Calculated properties

formula, system, theory, remark, transition-state energy relative to the isolated neutral passivated site and gas-phase H2 [eV]
"threefold-coordinated Si with back bonds to one Ge, one O and one Si near the interface of HfO2/SiO2 on Si-strained Si0.75Ge0.25(001)", "0.6 Å into the Si0.75Ge0.25 from interface 1, the upper (001) face of Si0.75Ge0.25 against SiO2, total charge 0, reaction: Si-H + H′2 → Si-H′ + HH′", r2SCAN+rVV10, "one path at one site in one model; more than one step, with one saddle converged; the same calculation in HSE06 missed its lab check", 2.27